Calculated properties

Experimentally, Cs2O (R-3m) has a band gap of 2.0 eV (n-type). DFT (r2SCAN) gives a (11-20)-oriented surface of anti-CdCl2-type Cs2O (6.2 Å thick) a calculated bandgap of 1.12 eV.